1. Ta₂VNi₆Ga₃ (I4/mmm): r2SCAN net moment 0.00 μB per atom
2. Ac₂O₂Se(001) surface (I4/mmm): r2SCAN+rVV10 (remark: may be polar) surface energy 1.95 J/m²
3. Tl₄SnS₃ (P2₁/c): r2SCAN+rVV10 energy of formation -0.45 eV per atom
4. Hg2SnSiAs4 (I-4), (211) surface: r2SCAN+rVV10 surface energy 0.63 J/m²
5. NaYbScS₃(10-1) surface (C2/m): r2SCAN work function 3.04 eV
6. ScFeRu₂ (Fm-3m): r2SCAN largest atomic moment 3.33 μB, magnetisation 0.00 T, size of the spin polarisation at Fermi level 0.00 %, lead of parallel spins over the best other order -26 meV per magnetic atom
7. HfNbMn₄ (P6₃mc), double counting: fixed, bands: r2scan, kelvin: 600: r2SCAN+DMFT at 600 K with a fixed double counting, paramagnetic paramagnet's gap by DMFT 0.0 eV, mass enhancement by DMFT 1.43, electronic heat capacity coefficient γ by DMFT, per formula unit 28.8 mJ/(mol K²), paramagnet's largest lasting local moment along one axis by DMFT 0.51 μB, largest instantaneous local moment along one axis by DMFT 2.04 μB
8. IrAg (P2/m): r2SCAN net moment 0.00 μB per atom
9. B2O3 (Cc): diffusion Monte Carlo on cohesion (with LDA's fixed nodes) cohesive energy by diffusion Monte Carlo 6.63 eV per atom [observed: B2O3 (phase not stated): cohesive energy = 748.81 kcal/mol, or 6.4943 eV per atom (single crystal, 0 K)]
10. Ag₂CuAsS₄ (I-42m): HSE06 theoretical least direct gap 1.02 eV
11. Ta₁₀Si₃Bi₆ (C2), spin-unpolarized: r2SCAN+rVV10 volume 22.9 Å³ per atom
12. Ti₃N (P4₂/mnm): r2SCAN excess of the states just below the Fermi level over those just above 9 %, density of states on the side that has fewer 0.39 per eV per atom
13. Sc3VC4 (Immm): r2SCAN largest atomic moment 0.99 μB, magnetisation 0.00 T, size of the spin polarisation at Fermi level 0.00 %, lead of parallel spins over the best other order -51 meV per magnetic atom
14. AuCAs (Pm): r2SCAN+rVV10 volume 16.3 Å³ per atom
15. CoSbF6 (R-3): r2SCAN+U+rVV10 largest atomic moment 2.65 μB, magnetisation 0.00 T, lead of parallel spins over the best other order -13 meV per magnetic atom
16. Sc₄C₃ (I4/mmm): r2SCAN volume 14.7 Å³ per atom
17. RaRhCuH₆ (Pmmn): r2SCAN net moment 0.00 μB per atom
18. Hf₄CoPd₅Sn₄ (P-42m): PBEsol largest atomic moment 1.16 μB, magnetisation 0.00 T, size of the spin polarisation at Fermi level 0.00 %, lead of parallel spins over the best other order -32 meV per magnetic atom
19. Nb₂OTe₂ (P2/m): r2SCAN+rVV10 energy of formation -1.16 eV per atom
20. Ga2O2(SeO3) (P-1): r2SCAN+rVV10 volume 11.9 Å³ per atom
21. Th₂Mn₃Ni₇ (P-62m): r2SCAN net moment 0.00 μB per atom
22. Ga₂MoO₅ (C2/m): r2SCAN energy of formation -2.04 eV per atom
23. Cs₅CI₄(3-11) surface (P-1): r2SCAN surface energy 0.13 J/m²
24. Fe₃Co₂Si₂ (P-4m2): r2SCAN volume 11.7 Å³ per atom